Simulation summary

crystal	space group	case	functional	remark	result
low-density a-InGaZnO4 model with ρ = 5.53 g·cm⁻³	-	O atom (neighbours Ga at 1.87 Å (which has 4 O), Zn at 2.02 Å (4 O), In at 2.24 Å (6 O), In at 2.50 Å (5 O); 3.08 Å from the defect) at interstitial H (charge -1; as H on metal; nearest metals Zn at 1.8 Å, In at 1.9 Å, Ga at 2.6 Å, Zn at 2.7 Å and Ga at 3.4 Å)	r2SCAN ΔSCF	not checked against measurements; a learned potential made the glass; usually not the lowest form at this charge; without the cell's charged background, about 0.2 eV higher per unit of positive charge	E_B(O 1s) − ⟨E_B(O 1s, defect-free film)⟩ 0.01 eV
α-cristobalite SiO2(101) with 4.9 single silanols per nm²	-	O atom (in C6H21HfN3O4Ta; bonded to Ta and Hf) of the adsorbed product of the step Ta-O-H* + Hf(NMe2)4 → Ta-O-Hf(NMe2)3* + HNMe2 (earlier: TaCl5 binds at O-H and loses Cl as HCl, then H2O replaces the grafted group's Cl with OH, releasing HCl (four times)), coverage 0.61 per nm²	r2SCAN ΔSCF on r2SCAN+rVV10 geometries	not checked against measurements; the product may have lower forms	ΔBE(O 1s) vs. gas-phase H2O (reference O bonded to 2 H) -3.57 eV; ΔBE_initial(O 1s) vs. O bonded to 2 H in H2O(g) 0.13 eV; O 1s final-state shift (screening part only) vs. O bonded to 2 H in H2O(g) -3.70 eV
HfSiO4	I41/amd	Sn on Hf's site, charge 0, atom: O with 1 Si at 1.63 Å, 1 Sn at 2.09 Å and 1 Hf at 2.26 Å, 2.1 Å from the defect	HSE06 ΔSCF on r2SCAN geometries	such values missed their lab check	binding-energy shift of the O 1s photoemission peak from its position in the defect-free material 0.14 eV